Within PBE+D3(BJ), InGa3Se3S in P3m1 (-2.4% biaxial strain in the (0001) plane) is found to have an out-of-plane strain normal to (0001) of 1.527 %.

Within DFT (PBE), 51R-carborundum (+4.5% biaxial strain in the (0001) plane) is found to have an out-of-plane strain normal to (0001) of -0.766 %.

β-trisilicon tetranitride (-1% biaxial strain in the (0001) plane) was studied in DFT (PBEsol), where its out-of-plane strain normal to (0001) equals 0.450 %.

WZr₂Hf₂C₅ in R-3m (-1% biaxial strain in the (0001) plane) was studied in DFT (PBEsol), where its out-of-plane strain normal to (0001) equals 0.660 %.

Within PBE+D3(BJ), LiTi3S6 in P-3m1 (+1% biaxial strain in the (0001) plane) is found to have an out-of-plane strain normal to (0001) of -0.388 %.

ordered Al₀.₅Ga₁.₅O₃ in R3 (+1.5% biaxial strain in the (0001) plane) was studied in DFT (PBE), where its out-of-plane strain normal to (0001) equals -0.945 %.

Within PBE+D3(BJ), tetradymite-type Sb₂SeTe₂ in R-3m (-2% biaxial strain in the (0001) plane) is found to have an out-of-plane strain normal to (0001) of 2.147 %.

Within DFT (PBE), PbGe₂Se₃ in P-3m1 (+1.6% biaxial strain in the (0001) plane) is found to have an out-of-plane strain normal to (0001) of -1.348 %.